Simulation summary

When an ordered monolayer of the sulfonic acid C12H26O3S (R-SO3H → RSO3* + ½ H2, R = dodecyl) on (111) face of bare gold is calculated with BEEF-vdW on rev-vdW-DF2 geometries (remark: not checked against measurements; without the herringbone reconstruction; a small difference, which magnifies errors), the grafting energy per additional molecule between grafting densities of 3.43 and 3.92 nm⁻² (negative = favourable) is 0.3 eV and the grafting energy per additional molecule between grafting densities of 3.92 and 4.58 nm⁻² (negative = favourable) is -1.0 eV.
When the reaction Ru(Me-amd)2(CO)2* → Ru(Me-amd)2(CO)* + CO* on Ru(0001) precovered with 1.3 Me-amd per nm² (1.59 nm² cell, Me-amd: N,N'-dimethylacetamidinate) is calculated with rev-vdW-DF2 (remark: this method missed its lab check on clean surfaces' barriers; the search may have missed a lower arrangement of the layer), the intrinsic activation energy of the surface step, from the adsorbed reactant is 0.22 eV and the apparent activation barrier, referenced to the gas-phase reactant is -4.04 eV.
When Co replacing Mg (Co_Mg) in tetragonal MgZnSe2 (P-4m2) (an ordered alloy) is calculated with r2SCAN+rVV10, the nearest-neighbour distance dNN of Co (neighbour: Se), charge +1 is 2.39 angstrom, the off-centre displacement of the Co atom at charge +1 is 0.01 angstrom, the nearest-neighbour distance dNN of Co (neighbour: Se), charge 0 is 2.43 angstrom, the off-centre displacement of the Co atom at charge 0 is 0.01 angstrom, the nearest-neighbour distance dNN of Co (neighbour: Se), charge -1 is 2.41 angstrom and the off-centre displacement of the Co atom at charge -1 is 0.15 angstrom.
When RuCl(CO)3* on Al/Ru-terminated RuAl(110) is calculated with rev-vdW-DF2, the longest Ru-C bond length in the adsorbate is 2.52 angstrom, the longest C-O bond length in the adsorbate is 1.24 angstrom, the d_Ru–O of the adsorbed species is 2.25 angstrom and the d_Ru–Cl of the adsorbed species is 2.57 angstrom.
When the N-Zn pair (N_O–Zn_Al) in alpha-alumina (in its lowest form at each charge) is calculated with DFT (r2SCAN) (remark: the pair may not be bound; not checked against measurements), the lowest principal value of the elastic dipole tensor for q = -2, EF = E_VBM (positive = expansive) is 3.5 eV, the intermediate principal value of the elastic dipole tensor (positive = expansive) for charge state -2, Fermi level at the VBM is 22.0 eV and the elastic dipole tensor, max. principal value (q = -2, EF at VBM, > 0 for expansion) is 23.5 eV.
When an O atom (neighbours Ga at 2.07 Å (which has 6 O), In at 2.11 Å (6 O), In at 2.14 Å (6 O), In at 2.42 Å (7 O); 3.67 Å from the defect) at an O vacancy (charge +2; the missing O was bonded to 2 In and 2 Ga; nearest metals In at 1.8 Å, Ga at 2.1 Å, In at 2.2 Å, Ga at 2.6 Å and Ga at 3.4 Å) in amorphous indium-gallium oxide (2:1 In:Ga) (1 eV broadening, energy scale calibrated to ZnO's measured peak) is calculated with LAK with a full core hole on r2SCAN geometries (remark: not checked against measurements; a learned potential made the glass; includes a lasting rearrangement of the glass), the absolute height of the 1st of 2 peaks in the oxygen K-edge absorption spectrum is 1.08 Mb and the peak absorption cross section at the oxygen K edge (2nd peak out of 2) is 0.84 Mb.
We ran HISS on a Ge dangling bond (backed by two Ge and one O) with Sb in place of the Ge near the interface of Al2O3 on Ge(001) (0.8 Å into the Ge from interface 1, the upper (001) face of Ge against Al2O3) (remark: one site in one model; shallow levels aren't counted) and found that its stable charge state at the Ge VBM is 0.00 e and its q(EF = EC), Ge is -1 e.
We ran a mean-field microkinetic model on optB88-vdW//rev-vdW-DF2 (worse than guessing on published processes) on thermal ALD of ZrAl3 from ZrI4 followed by Al(CH3)3 and then H2 on the Al-terminated D023 ZrAl3(110) surface (doses: 10 Pa for 2 s then 100 Pa for 10 s then 100 Pa for 10 s, with 5 s purges) (remark: this model missed its lab check; saturation is unsure, as dense layers rebuild the surface; growth, with solid C favoured; the amount may depend on the film's assumed reach; the co-reactant alone keeps depositing its own metal) and found that its net Al GPC at 400 °C is 6.8 atoms/nm² and its net Zr GPC at 400 °C is 2.3 atoms/nm².
We ran optB86b-vdW on an antiparallel bilayer of H-WTe2 on SnS2 sliding from AbC AcA to AbC BaB stacking (sites lettered from the bottom, anions in capitals, strained to a common lattice) (remark: not checked against measurements) and found that its in-plane lattice constant is 3.591 angstrom.
When Be on Ga's site next to a vacancy of Sb in zinc-blende GaSb (F-43m) (charge +2, C3v symmetry, local vibrational mode: the 2nd highest of 2) is calculated with DFT (r2SCAN), the mode kinetic energy fraction on the defect Be is 0.91 and the angular deviation from ⟨111⟩ of the motion of the beryllium atom in the defect is 0 °.
When the Sc-Ti pair (Sc_Zr–Ti_Zr) in monoclinic zirconia (P2_1/c) (charge -1, atom: Sc with 7 O at 2.06 to 2.31 Å, part of the defect) is calculated with r2SCAN ΔSCF (remark: such values missed their lab check, which had only other elements), the ΔEB(Sc 2p) relative to Sc_Zr (q = -1) is 0.13 eV, the initial-state Sc 2p binding-energy shift with respect to the Sc_Zr defect with charge -1 is 0.17 eV and the final-state component of the Sc 2p CLS (vs. Sc_Zr with q = -1) is -0.04 eV.
We ran rev-vdW-DF2 on Si3H8(a) → SiH3SiH2SiH2(a) + H(a) on Si-terminated TaSi2(10-12) predosed to a coverage of 6.5 I atoms/nm² (1.53 nm² cell) (remark: this method missed its lab check on clean surfaces' barriers; the surface itself rearranges; an adsorbed state may be short-lived; it may split as it lands; the search may have missed a lower arrangement of the layer; the barrier may be far too high, as the top wasn't joined to the reactant; no saddle, as the path falls straight to the products; further bonds break past the saddle) and found that its maximum energy along the proposed reaction path, relative to the adsorbed reactant is 1.90 eV.
We ran HSE06 ΔSCF on r2SCAN+rVV10 geometries on an N atom (in C12H33N4Zr; bonded to 2 C and Zr; one of 2 alike) of reacted Zr(NEtMe)4 (turned into C12H33N4Zr (with H from the slab, on Ga and O)) on a-InGaZnO4 (6.9 OH/nm²) (coverage 0.43 per nm²) (remark: its lab check passed, but had no case like this; one small patch, and a learned potential made the glass; the surface is metastable, as it has a lower form; other products may be lower) and found that its N 1s core ionization energy (relative to the vacuum level of the surface with no adsorbate, calibrated using one experimental peak) is 401.89 eV.
When SiH2I2* ⟶ SiH2I* + I* on a 17.7 nm⁻² Pt-precovered, Si-terminated PtSi(011) surface (b < a < c) (1.58 nm² cell) is calculated with harmonic transition-state theory on r2SCAN+rVV10//rev-vdW-DF2 (remark: the same calculation in rev-vdW-DF2 missed its lab check on clean surfaces' barriers; the surface itself rearranges; an adsorbed state may be short-lived; the saddle is mainly another motion than the bond's breaking; further bonds break past the saddle), the lg(k_rev/s⁻¹) at 300 °C, site-normalised, unit coverages is -1.9.
When Pd replacing Mg (Pd_Mg) in magnesium oxide (charge -1, spin 1/2, about D4h symmetry) is calculated with hybrid DFT (HSE06), the total magnesium spin population is 0.00 electrons, the total oxygen spin population is 0.22 electrons and the total palladium spin population is 0.78 electrons.
We ran optB88-vdW//rev-vdW-DF2 on SiCl adsorbed on a silicon-terminated NbSi2(10-12) slab precovered with 3.9 nitrogen atoms per nm² (1.53 nm² cell) (remark: the same calculation in rev-vdW-DF2 missed its lab check on clean surfaces; the surface itself rearranges; the layer has a lower arrangement that the search missed; the search may have missed a lower arrangement of the layer) and found that its formation energy relative to SiH4(g), HCl(g) and H2(g) is -1.31 eV and its ΔΔE_ads vs. clean surface (positive = weaker binding) is 0.25 eV.
We ran r2SCAN with semicore states on a Ga atom (bonded to 5 O at 1.86 to 2.02 Å) (the 3rd highest in coupling of 3 such) in amorphous In-Ga oxide (In:Ga = 1:5) (defect-free, quenched sample 7) (remark: such values missed their lab check; a learned potential made the glass) and found that its quadrupole interaction constant C_Q of the ⁷¹Ga nucleus is -16.5 MHz.
We ran LAK with a full core hole on r2SCAN geometries on an O atom (neighbours Ga at 2.07 Å (which has 4 O), In at 2.16 Å (4 O), In at 2.18 Å (5 O), Zn at 2.18 Å (5 O); 2.15 Å from the defect) at an O vacancy (charge 0; the missing O was bonded to 2 In and 1 Ga; nearest metals In at 1.6 Å, Ga at 1.7 Å, In at 2.4 Å, Zn at 3.3 Å and In at 3.6 Å) in a-InGaZnO (In:Ga:Zn = 5:1:6) (1 eV broadening, energy scale calibrated to ZnO's measured peak) (remark: such values missed their lab check; a learned potential made the glass; it may ionize in a larger cell) and found that its O K-edge absorption onset at a cross section of 0.25 Mb is 531.00 eV, its absorption-weighted mean photon energy ⟨E⟩ at the O K edge from 528 to 548 eV is 538.13 eV, its X-ray absorption peak energy Ep (O K edge, 1st of 4 peaks) is 532.4 eV, its O K-edge absorption peak energy (2nd of 4 peaks) is 537.3 eV, its hν at O K-edge XAS peak 3 of 4 is 541.6 eV and its oxygen K-edge absorption peak energy (4th of 4 peaks) is 546.3 eV.
We ran r2SCAN ΔSCF on r2SCAN+rVV10 geometries on a surface Ni atom (bonded to 9 Ni, and to O and C of the adsorbate; 0.1 Å above the adsorbate-free surface's top heavy atom; one of 2 alike) beside reacted Mo(CO)6 (split into C5MoO5 (on Ni) and CO (on Ni)) on clean (111) surface of nickel (coverage 1.20 per nm²) (remark: its lab check passed, but had no case like this; its calibration, in a metal, may not carry over; other products may be lower; about the mean of a spin-split line) and found that its Ni 2p3/2 BE (vs. EF, one-point calibration to experiment) is 851.93 eV.
When wurtzite Zn0.67Mg0.33O with In on 4.17% of the cation sites and compensating vacancies on 2.08% of the cation sites (stress-free, one quasi-random Zn29Mg16In2O48 cell, lowest unconstrained path found for polarization reversal in 48 formula units) is calculated with HSE06 on r2SCAN+rVV10 geometries, the theoretical energy gap (at the transition state) is 3.16 eV.
When the Mg-vacancy pair (Mg_Ti–v_O) in rutile titanium dioxide (charge 0, atom: O with 2 Ti at 1.85 to 1.87 Å and 1 Mg at 1.94 Å, 1.9 Å from the defect) is calculated with HSE06 ΔSCF on r2SCAN geometries (remark: such values missed their lab check), the O 1s core-electron binding energy shift (ΔCEBE) relative to the pristine lattice is -0.17 eV.
We ran r2SCAN on r2SCAN+rVV10 geometries on one CO2 molecule in GeS2 with an amorphous structure (at one cell's bottleneck, centred 1.87 Å from the nearest atom of the undisturbed glass, closest contact O to S 2.87 Å) (remark: not checked against measurements; a learned potential made the glass) and found that its ETS − E_gas for permeation (TS: highest point of the easiest path through the glass, gas: free-gas reference state) is 0.73 eV.
When a substrate-free layer, 1.14 nm thick, parallel to the (111) plane of cubic tantalum nitride (Fm-3m) (9 atomic layers, both faces Ta-terminated, 300 K, current along [10-1]) is calculated with PBEsol + non-self-consistent spin-orbit coupling on rescaled r2SCAN geometries (remark: not checked against measurements), the ballistic-limit G/W (chemical potential shift Δμ = -0.2 eV) is 12.2 G₀/nm, the ballistic-limit G/W (chemical potential shift Δμ = -0.1 eV) is 13.1 G₀/nm, the ballistic-limit G/W (chemical potential shift Δμ = +0.1 eV) is 13.6 G₀/nm and the ballistic-limit G/W (chemical potential shift Δμ = +0.2 eV) is 14.2 G₀/nm.
We ran DFT (r2SCAN) on 4H-SiC (P63mc) with Mg on 1.56% of the C sites (7.6×10²⁰ cm⁻³) (periodic array of neutral dopants, site beside 4 Si (hexagonal), at the undoped r2SCAN lattice, site symmetry m, no spin-orbit coupling) (remark: not checked against measurements; another form is close in energy, and other methods may prefer it; one dopant per cell can't show mixed charge states) and found that its host-band free-carrier count per dopant is 0.00.